{"compound": "Sc₂InGaN₄", "space_group": "Amm2, No. 38", "method": "r2SCAN meta-GGA", "mean atomic volume [Å^3/atom]": 14.0}
{"compound": "Co₂Pd₅Cu", "space_group": "I4/mmm, No. 139", "method": "MACE-MPA-0 (machine-learned potential)", "mean atomic volume [Å^3/atom]": 14.2}
{"compound": "CdHgZn₂Te₄", "space_group": "Cm, No. 8", "system": "-1% isotropic strain within the (001) plane", "method": "PET-OMat-S (machine-learned potential)", "mean atomic volume [Å^3/atom]": 32.7}
{"compound": "In₂NAs", "space_group": "P3m1, No. 156", "method": "SevenNet-l3i5 (machine-learned potential)", "mean atomic volume [Å^3/atom]": 22.5}
{"compound": "MoCo", "space_group": "R3̄m, No. 166", "method": "DFT-LDA", "remark": "not the ground state", "mean atomic volume [Å^3/atom]": 12.5}
{"compound": "In₂AlTeSe₂", "space_group": "Cm, No. 8", "method": "rev-vdW-DF2", "mean atomic volume [Å^3/atom]": 30.3}
{"compound": "Ga₂AlN₃", "space_group": "Cm, No. 8", "system": "Cm-ordered, unlike-pair fraction 44%", "method": "DFT (PBEsol)", "mean atomic volume [Å^3/atom]": 11.1}
{"compound": "Hf₂MoCo₆Al₃", "space_group": "P4/mmm, No. 123", "system": "+1.2% isotropic strain within the (001) plane", "method": "MACE-MPA-0 (machine-learned potential)", "remark": "doubtful: it relaxed to a cell whose proportions differ from the given one's by over 8%", "mean atomic volume [Å^3/atom]": 13.4}